Computed values

| Compound | Space group | System | Theory | Remark | Result |
|---|---|---|---|---|---|
| Y5S6 | C2/m, monoclinic | - | HSE | doubtful: it includes the strain energy of another functional's geometry | formation energy -2.31 eV/atom |
| HfZr3O8 | I-42m, tetragonal | Nb_Zr defect (site 2 of 2), 1 out of 12 | GGA-PBEsol | - | computed widest gap near the Fermi level 3.414 eV; computed gap between filled and empty levels 0.000 eV |
| La2FePdO6 (11-20) surface | R-3, rhombohedral | 5.6 Å slab | PET-OMat-S (machine-learned potential) | not the ground state | surface energy 0.68 J/m2 |
| CaPb2O2Cl2 | - | In substituting for Pb in a sheet, 1 in 10 | HSE | - | lattice constant a 3.857 Å; lattice constant b 12.82 Å; height between the outermost atoms 3.797 Å; mean distance from the doped site to its 3 nearest neighbours 2.158 Å; change in area per atom -0.133 % |